Simulation summary

WC run on TiSiGe (Pm) (remark: doubtful: it includes the strain energy of another functional's geometry) finished: energy of mixing from TiSi2 and TiGe2 in the Cmcm structure = 24.16 meV/atom